Simulation summary

| formula | system | method | share of the extra electron's orbital in the relaxed anion that lies outside the free atoms' occupied shells [%] | root-mean-square radius of the extra electron's orbital in the relaxed anion [Å] |
|---|---|---|---|---|
| gaseous Ir(SiH3)(CO)2 | name: dicarbonyl(silyl)iridium | ωB97M-V//ωB97X-D3(BJ) | 9 | 2.3 |
| gaseous Ru(CO)2(PMe3) | name: dicarbonyl(trimethylphosphine)ruthenium | ωB97M-V//ωB97X-D3(BJ) | 8 | 2.1 |